## a shorted capacitor of polar (Pca21) Hf0.5Zr0.5O2 (001) between Ti-ended TiN(111) electrodes, 8 cation planes thick, ordered alloy, rock-salt TiN strained to fit the film, abrupt single-domain model, polarization counted from cubic fluorite, polarized from bottom to top, with one added O atom between cation planes 4 and 5 from the bottom, one per 79 Å², neutral cell, planes counted from the interface that the polarization points away from
r2SCAN+rVV10 results
remark: not checked against measurements; the added atom left the layer that it was put in; the film became distorted at an interface
Bader charge averaged over the cations in cation plane 1: 2.19 e
Bader charge averaged over the cations in cation plane 2: 2.67 e
Bader charge averaged over the cations in cation plane 3: 2.67 e
Bader charge averaged over the cations in cation plane 4: 2.67 e
Bader charge averaged over the cations in cation plane 5: 2.67 e
Bader charge averaged over the cations in cation plane 6: 2.66 e

## a shorted capacitor of polar (Pca21) Hf0.5Zr0.5O2 (001) between W(110) electrodes, 8 cation planes thick, ordered alloy, bcc W strained to fit the film, abrupt single-domain model, polarization counted from cubic fluorite, with Mo in place of the metal of the electrode's first plane at its top interface, polarized toward the top interface, planes counted from the interface that the polarization points away from
r2SCAN+rVV10 results
remark: not checked against measurements
Bader charge averaged over the cations in cation plane 1: 2.44 e
Bader charge averaged over the cations in cation plane 2: 2.67 e
Bader charge averaged over the cations in cation plane 3: 2.67 e
Bader charge averaged over the cations in cation plane 4: 2.67 e
Bader charge averaged over the cations in cation plane 5: 2.67 e
Bader charge averaged over the cations in cation plane 6: 2.67 e